Relaxed structures from a DFT study of gaseous SbCl2(OtBu); name: (tert-butoxo)dichloroantimony

They can include metastable forms and fragments. An ion may have rearranged or come apart. Learned potentials proposed many of the starting structures.

The neutral form of SbCl2(OtBu) (4 C, 2 Cl, 9 H, 1 O and 1 Sb atoms, singlet), relaxed in ωB97X-D3(BJ):
17
pbc="F F F"
Sb 1.25 2.429 0.927
Cl 3.043 1.155 1.733
Cl 1.994 2.491 -1.297
C -0.971 0.277 -1.26
C -0.357 -0.113 0.085
C 0.936 -0.904 -0.104
C -1.355 -0.906 0.927
O -0.118 1.102 0.84
H -1.247 -0.624 -1.83
H -1.878 0.88 -1.102
H -0.259 0.861 -1.862
H 1.378 -1.169 0.867
H 1.677 -0.332 -0.682
H 0.722 -1.834 -0.655
H -0.919 -1.151 1.907
H -2.271 -0.318 1.088
H -1.626 -1.845 0.419

The cation of SbCl2(OtBu) (4 C, 2 Cl, 9 H, 1 O and 1 Sb atoms, charge +1, doublet), relaxed in ωB97X-D3(BJ):
17
pbc="F F F"
Sb 1.193 1.936 1.764
Cl 1.99 2.777 -0.213
Cl -0.334 3.553 2.211
C -0.611 0.315 -1.377
C -0.172 -0.339 0.06
C 1.247 -0.882 -0.042
C -1.244 -1.376 0.417
O -0.305 0.76 0.856
H -0.579 -0.55 -2.055
H -1.622 0.728 -1.297
H 0.12 1.082 -1.659
H 1.573 -1.247 0.946
H 1.953 -0.122 -0.408
H 1.279 -1.733 -0.736
H -0.995 -1.818 1.395
H -2.238 -0.913 0.478
H -1.255 -2.172 -0.34

The anion of SbCl2(OtBu) (4 C, 2 Cl, 9 H, 1 O and 1 Sb atoms, charge -1, doublet), relaxed in ωB97X-D3(BJ):
17
pbc="F F F"
Sb 1.949 1.887 0.773
Cl 2.268 0.394 2.887
Cl 1.784 2.764 -1.678
C -1.242 0.333 -1.13
C -0.29 -0.028 0.016
C 0.892 -0.842 -0.523
C -1.017 -0.823 1.107
O 0.128 1.2 0.609
H -1.648 -0.573 -1.614
H -2.081 0.933 -0.742
H -0.706 0.938 -1.878
H 1.591 -1.09 0.291
H 1.43 -0.272 -1.298
H 0.533 -1.783 -0.972
H -0.321 -1.035 1.934
H -1.854 -0.228 1.506
H -1.415 -1.774 0.712

The neutral form of SbCl(OtBu) (4 C, 1 Cl, 9 H, 1 O and 1 Sb atoms, doublet), relaxed in ωB97X-D3(BJ):
16
pbc="F F F"
Sb -2.063 -1.769 1.272
Cl -1.837 -3.044 -0.696
C 1.093 -0.712 -0.635
C 0.117 0.107 0.212
C -1.004 0.688 -0.651
C 0.849 1.221 0.961
O -0.421 -0.757 1.237
H 0.567 -1.526 -1.153
H 1.87 -1.152 0.008
H 1.582 -0.073 -1.388
H -1.531 -0.105 -1.205
H -1.73 1.234 -0.028
H -0.591 1.393 -1.39
H 1.337 1.911 0.254
H 1.619 0.79 1.619
H 0.144 1.794 1.582

The cation of SbCl(OtBu) (4 C, 1 Cl, 9 H, 1 O and 1 Sb atoms, charge +1, singlet), relaxed in ωB97X-D3(BJ):
16
pbc="F F F"
Sb 1.395 -0.226 2.712
Cl 3.148 -0.906 1.45
C -0.042 -1.354 -0.442
C -0.24 0.081 0.027
C -1.691 0.526 -0.073
C 0.714 1.063 -0.639
O 0.048 0.113 1.501
H -0.69 -2.042 0.121
H -0.319 -1.425 -1.505
H 1.006 -1.674 -0.351
H -1.994 0.535 -1.131
H -2.352 -0.164 0.47
H -1.82 1.54 0.332
H 0.593 2.073 -0.218
H 1.763 0.745 -0.541
H 0.482 1.116 -1.713

The anion of SbCl(OtBu) (4 C, 1 Cl, 9 H, 1 O and 1 Sb atoms, charge -1, singlet), relaxed in ωB97X-D3(BJ):
16
pbc="F F F"
Sb 0.245 -0.687 2.884
Cl 2.313 -1.975 2.474
C 0.531 -1.073 -0.521
C -0.055 0.246 -0.003
C -1.59 0.174 -0.004
C 0.41 1.407 -0.895
O 0.424 0.55 1.298
H 0.218 -1.906 0.128
H 0.195 -1.277 -1.553
H 1.631 -1.032 -0.499
H -1.986 -0.028 -1.014
H -1.919 -0.629 0.675
H -2.01 1.128 0.356
H 0.01 2.358 -0.508
H 1.509 1.468 -0.88
H 0.073 1.276 -1.938
